First-principles data

Calculations on rhombohedral Fe3CrSn2(PO4)6 in R3, No. 146 with r²SCAN+U yield a ΔHf of -2.2 eV per atom. Calculations on TeSe in P212121 with r²SCAN+rVV10 yield a ΔHf of 0.1 eV per atom.